{"compound": "Sc-doped zinc-blende AlN (25% of cations replaced)", "system": "relaxed lattice parameters and positions (zero stress), one Al36Sc12N48 SQS, no configurational averaging", "method": "r2SCAN+rVV10", "lattice constant a [Å]": 4.490}
{"compound": "polar orthorhombic (Pca21) ZrO2 with Lu on 6.25% of the cation sites and Nb on 6.25% of the cation sites", "system": "relaxed lattice parameters and positions (zero stress), one Zr28Lu2Nb2O64 SQS, no configurational averaging", "method": "r²SCAN", "remark": "not checked against measurements", "lattice constant a [Å]": 5.287, "lattice constant b [Å]": 5.072, "lattice constant c [Å]": 5.099}
{"compound": "perovskite-phase BaTiO3 with Zr occupying 7 of the Ti sites in 8 formula units", "system": "one quasi-random atomic arrangement, vanishing stress tensor, symmetry R-3, pseudo-cubic axes a, b, c from shortest to longest", "method": "LDA", "remark": "not checked against measurements", "lattice constant a [Å]": 4.121, "lattice constant b [Å]": 4.121, "lattice constant c [Å]": 4.121, "volume per formula unit [Å³]": 70.00, "mean bond angle at the anions that join octahedra [degrees]": 171.7, "largest deviation of a cell angle from 90° [degrees]": 0.1}
{"compound": "anatase TiO2 with 4 Ce for Ti in 8 formula units", "system": "one quasi-random cell, stress-free, space group P21, the ideal anatase cell's axes a ≤ b", "method": "GGA-PBEsol", "remark": "not checked against measurements; the anatase cell is probably only metastable; the anatase cell is partly reconstructed", "lattice constant a [Å]": 4.099, "lattice constant b [Å]": 4.099, "lattice constant c [Å]": 10.377, "volume per formula unit [Å³]": 43.56, "largest deviation of a cell angle from 90° [degrees]": 1.3}